| Compound | Symmetry | Functional | Ba 5d PDOS at E_F (states/eV/Ba atom) | Zr 4d PDOS at E_F (states/eV/Zr atom) | O 2p PDOS at E_F (states/eV/O atom) |
|---|---|---|---|---|---|
| Ba2Zr2O5 | Imma | r²SCAN | 0.047 | 0.14 | 0.003 |